Simulation summary

adsorbate-free Cu(111), Mo atom (in Cl4Mo; bonded to 4 Cl, and to 3 Cu of the surface) of the adsorbed product of the step MoCl5 → MoCl4* + Cl*, at a coverage of 1.14/nm² by r²SCAN ΔSCF on r²SCAN+rVV10 geometries (remark: not checked against measurements; the product may have lower forms; about the mean of a spin-split line; less sure for a transition metal in a compound) -> vacuum-referenced Mo 3d5/2 binding-energy shift from Mo bonded to 6 C in gas-phase molybdenum hexacarbonyl (using the adsorbate-free surface's work function) -1.88 eV, initial-state part of the Mo 3d5/2 shift (relative to Mo bonded to 6 C in gaseous hexacarbonylmolybdenum, after adding the adsorbate-free surface's work function) 0.72 eV, final-state (screening) part of the Mo 3d5/2 shift (relative to Mo bonded to 6 C in gaseous hexacarbonylmolybdenum, after adding the adsorbate-free surface's work function) -2.60 eV
clean (001) surface of C54-TiSi<sub>2</sub>, inhibitor layer of ethanol (bound by EtOH → C2H5O* + H*), lateral cell area: 1.57 nm² by r²SCAN+rVV10 (remark: this method missed its lab check on layers' densities and losses; the slab has a lower form) -> saturation packing density, limited by available sites or by a loss of over 1.2 eV in energy gain relative to the first molecule 5.1 molecules per nm²
Lu<sub>5</sub>Sn<sub>3</sub> [No. 193], relaxed using the r2SCAN functional by r²SCAN + SOC + Boltzmann transport with a constant mean free path (remark: the same calculation in r2SCAN missed its lab check; may not be converged) -> low-field ordinary Hall constant at 295 K for a field applied along the a direction (positive if hole-like) -10.3 ×10⁻¹⁰ m³/C, low-field ordinary Hall coefficient R<sub>H</sub> at 295 K for B ∥ c -11.0 ×10⁻¹⁰ m³/C, low-field ordinary Hall constant at 295 K, averaged over field directions (positive if hole-like) -10.5 ×10⁻¹⁰ m³/C
amorphous In-Ga-Zn oxide (In:Ga:Zn = 1:1:4), In atom (bonded to 5 O; to 6 O without the defect; 2.55 Å from the defect) at an O vacancy (charge +2; the missing O was bonded to 1 In and 3 Zn; nearest metals Zn at 2.4 Å, Zn at 2.4 Å, Zn at 2.4 Å, In at 2.6 Å and Zn at 3.1 Å) by LAK on r²SCAN geometries (remark: such values missed their lab check, which had only other elements; a learned potential made the glass; includes a lasting rearrangement of the glass; the sign means little, as η is near 1) -> nuclear quadrupole interaction constant C_Q(¹¹⁵In) 148 MHz
α-cristobalite SiO<sub>2</sub>(101) slab with 4.9 single Si–OH groups per square nanometer of surface, reaction O-H* + Si2Cl6 → O-SiCl3* + SiHCl3 (first ligand exchange; SiCl3 = trichlorosilyl), periodic cell with a 1.63 nm² cross section by transition-state theory on rev-vdW-DF2//r²SCAN+rVV10 (remark: r2SCAN+rVV10 missed its lab check on barriers; a higher saddle may lie on the way) -> log10 of the pseudo-first-order rate constant (s⁻¹) for reaction of a free site with the gas at 1 Torr and 100 °C -13.0, log10 of the pseudo-first-order rate constant (s⁻¹) for reaction of a free site with the gas at 1 Torr and 200 °C -10.3, log10 of the pseudo-first-order rate constant (s⁻¹) for reaction of a free site with the gas at 1 Torr and 300 °C -8.6, log10 of the pseudo-first-order rate constant (s⁻¹) for reaction of a free site with the gas at 1 Torr and 400 °C -7.3, log10 of the rate constant (s⁻¹) for reaction from the adsorbed state at 100 °C -6.8, log10 of the rate constant (s⁻¹) for reaction from the adsorbed state at 200 °C -2.9
interstitial O in amorphous Ga-Zn oxide (Ga:Zn = 1:5), at a site where it rests at charge 0 as a peroxide ion, with O bonded to Zn at 1.99 Å, Zn at 2.02 Å, and O bonded to Zn at 2.05 Å, Zn at 2.12 Å by HSE06 (relaxed in HSE06) (remark: a learned potential made the glass; not checked against measurements, and a related check on crystals missed; one site in one model) -> correlation energy U -0.01 eV
clean tungsten (110) surface, reaction [C2H6N]* + HfCl4 → Cl* + [C2H6N]HfCl3 at a full inhibitor layer of tris(dimethylamino)(methyl)silane (bound by SiMe(NMe2)3 → SiC5H15N2* + C2H6N*; 1.3 per nm²), lateral cell area: 1.48 nm² by r²SCAN+rVV10 (remark: an unconfirmed saddle) -> reacting Hf-N distance at the transition state 3.10 Å, reacting Hf-Cl distance at the transition state 2.48 Å, reacting Cl-W distance at the transition state 3.09 Å
boron monoarsenide [No. 216], vacancy-type Frank partial dislocation, Burgers vector 1/3⟨111⟩, line along ⟨110⟩, fault plane (111), core structure: 5/7 ring, with every atom fourfold, dipole array with cores 14 Å apart by DFT-r2SCAN (remark: not checked against measurements) -> lower bound of the signed atomic volume change (Voronoi, vs. bulk) at the boron core -16.2 %, max. ΔV/V<sub>bulk</sub> of the atomic Voronoi cells at the B core 11.1 %
bare TiN(100), reaction WF6 → WF5* + F* at a full inhibitor layer of acetic acid (bound by AcOH → C2H3O2* + ½ H2; 5.6 per nm²), 1.78 nm² cell by rev-vdW-DF2//r²SCAN+rVV10 (remark: not checked against measurements; from a constrained structure, not a true saddle; its electronic state is in doubt; other bonds change too; the adsorbed precursor is ionized, so this holds only at about one per cell; the inhibitors move aside, over an unknown barrier) -> E<sub>a</sub> from the adsorbed state 1.04 eV
rock-salt magnesium monoxide, interstitial Fe atom, charge state +2, 4 unpaired electrons by DFT-HSE06 -> Fe self-force constant along the softest principal axis 12.5 eV/Å², Fe self-force constant in the principal direction of intermediate stiffness 24.0 eV/Å², on-site spring constant k<sub>max</sub> of iron in the direction of greatest stiffness 41.2 eV/Å²
Si(111) with one H bonded to every outermost Si atom, etch step Cl2(g) → Cl (on a further Si) + Cl (on a further Si), with the surface's Si-Si and Si-Si parted (the first reaction of Cl2 near the Ge-Si back bond of (*Si)GeCl3), lateral cell area of 1.15 nm² by RPBE//r²SCAN+rVV10 (remark: r2SCAN+rVV10 missed its lab check on barriers; another bond may react more easily) -> intrinsic activation energy (relative to the adsorbed reactant) 0.70 eV, E<sub>TS</sub> − E<sub>separated</sub> reactants 0.97 eV, reverse barrier 1.08 eV, effective barrier, defined as the largest rise from any state to a later state 0.97 eV
wurtzite AlN [P63mc], interstitial C, charge +2, no free-carrier scattering, 1e20 defects/cm³ by r²SCAN + T-matrix and Boltzmann transport (remark: this method missed its lab check on dopants that give free carriers; the defect's scattering is probably a little low) -> average rate of phonon scattering by defects at 2 THz 3.1 ns⁻¹, average rate of phonon scattering by defects at 3 THz 39 ns⁻¹, average rate of phonon scattering by defects at 4 THz 260 ns⁻¹, average rate of phonon scattering by defects at 6 THz 190 ns⁻¹, average rate of phonon scattering by defects at 8 THz 160 ns⁻¹, average rate of phonon scattering by defects at 12 THz 140 ns⁻¹